{"formula": "PtHg₂", "sg": "P4/mmm, no. 123", "xc": "r2SCAN meta-GGA", "electrical resistivity due to phonon scattering at room temperature in the direction of highest conductivity, calculated with r²SCAN [μΩ·cm]": 8.46, "maximum-to-minimum directional resistivity ratio from the r²SCAN functional": 1.74, "phonon-limited resistivity at 77 K from the Ziman formula (r2SCAN) [μΩ·cm]": 2.28, "temperature coefficient of the phonon-limited resistivity at room temperature in r2SCAN [% per K]": 0.339, "Drude momentum relaxation time at room temperature calculated with r²SCAN [fs]": 11.9, "r2SCAN plasma frequency [eV]": 6.47}